| crystal | space group | functional | remark | magnetic moment [μB per atom] |
|---|---|---|---|---|
| SnZnNaSb | P2_1, monoclinic | r2SCAN | - | 0.00 |
| Y2Al3Ge | R-3m | r2SCAN | - | 0.00 |
| In2AgNaO4 | P6_3/mmc, hexagonal | r2SCAN | - | 0.00 |
| PdGeSe | P2_13, cubic | r2SCAN+rVV10 | - | 0.00 |
| Zr2ScYN4 | P4/mmm, tetragonal | r2SCAN | - | 0.00 |
| SiBC2 | P-4m2, tetragonal | r2SCAN | - | 0.00 |
| RbCu2SiS2F3 | P-4 | HSE06 | - | 0.00 |
| Sc3Te2Se | R-3m, rhombohedral | r2SCAN | the magnetic order is undecided | 0.06 |